Within DFT (r2SCAN), the AlGaN2 (000-1)–Zr3In interface is found to have a specific interfacial energy of -1.66 J/m².
monolayer arsenene on Cu(111) was studied in r2SCAN+rVV10 with HSE06 band edges (remark: this method failed a lab check: a barrier's change between two contacts, against spectra), where its E_c − E_F at the interface equals 0.694 eV and its E_F − E_v at the interface equals 1.411 eV.
amorphous SiO2/largely crystalline HfO2 with a mixed oxide layer of 50% Ba and 50% Y at 3.6×10¹⁴ cations/cm² was studied in r2SCAN with HSE06's opening (remark: a learned potential made the glass; this method failed its lab check), where its calculated band gap E_g of the slab equals 5.049 eV.
Cmcm Nb2B3(010) on C2/c GdNbO4(010) was studied in r2SCAN+rVV10 with HSE06 band edges (remark: this method failed a lab check: a barrier's change between two metals on one substrate; 4f levels left out), where its E_c − E_F at the interface equals 0.66 eV and its E_F − E_v at the interface equals 4.52 eV.
Se in place of Si at the interface of MoSi2(001) on Si(110) (1.59×10¹⁴ per cm²) was studied in hybrid DFT (HSE06) (remark: the contact is strongly strained; the reference site may not be converged; an idealized interface; the same calculation in r2SCAN failed its lab check), where its energy of segregation from the silicon interior to the interface equals -1.68 eV, its E_seg (relative to bulk MoSi2) equals -1.61 eV and its dopant energy difference (MoSi2 interior minus Si interior) equals -0.08 eV.
Within r2SCAN+rVV10, Pm-3m BaMoO3(100) on C2/m Sc2Si2O7(110) (remark: this method failed a lab check: work of separation) is found to have an ideal work of separation (W_sep) of 1.12 J/m².
the AlN (000-1)–PtSn2 interface was studied in r2SCAN with HSE06 band edges (remark: this method failed its lab check), where its E_c − E_F at the interface equals 3.07 eV and its E_F − E_v at the interface equals 2.54 eV.
TiNBr on arsenene was studied in HSE06 with r2SCAN's spin-orbit shift (remark: unreliable, as it has next to no gap), where its calculated energy gap of arsenene equals 2.117 eV and its calculated energy gap of TiNBr equals 1.597 eV.
Within DFT (r2SCAN), Hf dissolved in Pd at 900 K is found to have a GB segregation free energy of 0.055 eV, a minimum segregation energy of -0.177 eV and a volume change per solute atom of 3.911 Å^3.
Within r2SCAN+rVV10 with HSE06 band edges, monolayer PdS2 on CoSi2(111) (remark: the sheet didn't stay whole; this method failed a lab check: a barrier's change between two contacts, against spectra) is found to have an E_c − E_F at the interface of 0.781 eV and an E_F − E_v at the interface of 1.456 eV.
the GaAsSb (Sb fraction 0.0625)/InAlAs (In fraction 0.0625) heterojunction (substrate: GaAs0.9375Sb0.0625(001)) was studied in HSE06 + SOC, where its band offset CBM(In0.0625Al0.9375As) − CBM(GaAs0.9375Sb0.0625) equals 0.247 eV, its band offset VBM(GaAs0.9375Sb0.0625) − VBM(In0.0625Al0.9375As) equals 0.614 eV, its calculated energy gap of GaAs0.9375Sb0.0625 equals 1.107 eV and its calculated energy gap of In0.0625Al0.9375As equals 1.968 eV.
the diamond (111)–Au interface was studied in r2SCAN with HSE06 band edges (remark: this method failed its lab check), where its E_c − E_F at the interface equals 3.90 eV and its E_F − E_v at the interface equals 1.39 eV. When Au on C (diamond) is measured, the Schottky barrier for holes is 1.73 eV (early work, conflicting values reported).